At the Meep, on r2SCAN+D4 with the gap of HSE06 level, Li2Ag4Te3 (P-3m1) shows an ER of the wire-grid polarizer (WGP) at 248 nm of 48.5 dB and a WGP transmission T (λ = 248 nm) of 42 %. According to Meep, on r2SCAN, orthorhombic BaOsIrB2 (Cccm, No. 66) has an ER of the wire-grid polarizer (WGP) at 248 nm of 41.0 dB and a WGP transmission T (λ = 248 nm) of 43 %. According to Meep, on r2SCAN+rVV10 with the gap of HSE06, tetragonal Li2ZnSnTe4 (I-4, No. 82) has an ER of the wire-grid polarizer (WGP) at 248 nm of 44.3 dB and a WGP transmission T (λ = 248 nm) of 41 %. At the Meep, on r2SCAN+U with the gap of HSE06 level, 2H-CuCoO2 shows an ER of the wire-grid polarizer (WGP) at 248 nm of 48.5 dB and a WGP transmission T (λ = 248 nm) of 39 %. According to Meep, on r2SCAN+rVV10 with the gap of HSE06, tetragonal Pt2HfS4 (I41/a, No. 88) has an ER of the wire-grid polarizer (WGP) at 248 nm of 44.9 dB and a WGP transmission T (λ = 248 nm) of 35 %. At the Meep, on PBEsol with the gap of HSE06 level, monoclinic ZnZr4N6 (C2/m, No. 12) (gap: HSE06, wavelength: 248, period: 100, width: 30, height: 150) shows an ER of the wire-grid polarizer (WGP) at 248 nm of 45.5 dB and a WGP transmission T (λ = 248 nm) of 37 %. At the Meep, on r2SCAN+U with the gap of HSE06 level, monoclinic CuPdO3 (C2/m, No. 12) shows an ER of the wire-grid polarizer (WGP) at 248 nm of 35.0 dB and a WGP transmission T (λ = 248 nm) of 44 %. At the Meep, on r2SCAN+rVV10 level, rhombohedral platinum sesquisulfide (R-3m, No. 166) shows an ER of the wire-grid polarizer (WGP) at 248 nm of 17.8 dB and a WGP transmission T (λ = 248 nm) of 42 %. According to Meep, on r2SCAN+U with the gap of HSE06, tetragonal Al2MoO6 (P42/mnm, No. 136) has an ER of the wire-grid polarizer (WGP) at 248 nm of 19.1 dB and a WGP transmission T (λ = 248 nm) of 42 %. According to Meep, on r2SCAN+rVV10 with the gap of HSE06, smirnite (Bi2O2(TeO3)) has an ER of the wire-grid polarizer (WGP) at 248 nm of 17.3 dB and a WGP transmission T (λ = 248 nm) of 52 %. According to Meep, on r2SCAN, monoclinic Mg4ReRu3B16 (Pm, No. 6) has an ER of the wire-grid polarizer (WGP) at 248 nm of 37.9 dB and a WGP transmission T (λ = 248 nm) of 43 %. At the Meep, on r2SCAN level, orthorhombic lead monoxide (gap: own, wavelength: 248, period: 100, width: 30, height: 150) shows an ER of the wire-grid polarizer (WGP) at 248 nm of 32.6 dB and a WGP transmission T (λ = 248 nm) of 44 %. At the Meep, on r2SCAN level, trigonal Sc2TaC2N (P-3m1, No. 164) shows an ER of the wire-grid polarizer (WGP) at 248 nm of 49.1 dB and a WGP transmission T (λ = 248 nm) of 40 %. According to Meep, on r2SCAN, cubic NaY3Se4 (Pm-3m, No. 221) has an ER of the wire-grid polarizer (WGP) at 248 nm of 41.1 dB and a WGP transmission T (λ = 248 nm) of 43 %. According to Meep, on r2SCAN+U with the gap of HSE06, V2Mo2O11 (P-1) has an ER of the wire-grid polarizer (WGP) at 248 nm of 45.4 dB and a WGP transmission T (λ = 248 nm) of 40 %. At the Meep, on r2SCAN+U with the gap of HSE06 level, BaCuSi2O6 (I4/mmm) shows an ER of the wire-grid polarizer (WGP) at 248 nm of 2.7 dB and a WGP transmission T (λ = 248 nm) of 85 %. At the Meep, on r2SCAN with the gap of HSE06 level, rhombohedral bismuth trichloride (R-3c, No. 167) shows an ER of the wire-grid polarizer (WGP) at 248 nm of 27.7 dB and a WGP transmission T (λ = 248 nm) of 47 %. At the Meep, on r2SCAN+rVV10 with the gap of G0W0@r2SCAN level, orthorhombic Bi14O14(TeO3)4Te3 (Fmm2, No. 42) (gap: G0W0, wavelength: 248, period: 100, width: 30, height: 150) shows an ER of the wire-grid polarizer (WGP) at 248 nm of 52.7 dB and a WGP transmission T (λ = 248 nm) of 40 %. At the Meep, on r2SCAN+U with the gap of HSE06 level, Ni2PdPtO6 (R3) shows an ER of the wire-grid polarizer (WGP) at 248 nm of 44.0 dB and a WGP transmission T (λ = 248 nm) of 42 %. At the Meep, on r2SCAN+U with the gap of HSE06 level, orthorhombic TiNbO3N (Amm2, No. 38) shows an ER of the wire-grid polarizer (WGP) at 248 nm of 44.2 dB and a WGP transmission T (λ = 248 nm) of 40 %. At the Meep, on r2SCAN level, orthorhombic Bi4WO8Te (Pnc2, No. 30) (gap: own, wavelength: 248, period: 100, width: 30, height: 150) shows an ER of the wire-grid polarizer (WGP) at 248 nm of 41.1 dB and a WGP transmission T (λ = 248 nm) of 42 %. At the Meep, on r2SCAN+U with the gap of HSE06 level, tetragonal TiV2O6 (P42/m, No. 84) (gap: HSE06, wavelength: 248, period: 100, width: 30, height: 150) shows an ER of the wire-grid polarizer (WGP) at 248 nm of 34.9 dB and a WGP transmission T (λ = 248 nm) of 37 %. At the Meep, on r2SCAN+rVV10 with the gap of HSE06 level, monoclinic CsAlTe2 (C2/c, No. 15) shows an ER of the wire-grid polarizer (WGP) at 248 nm of 43.9 dB and a WGP transmission T (λ = 248 nm) of 39 %. At the Meep, on r2SCAN+rVV10 with the gap of HSE06 level, zincblende magnesium telluride shows an ER of the wire-grid polarizer (WGP) at 248 nm of 56.7 dB and a WGP transmission T (λ = 248 nm) of 25 %.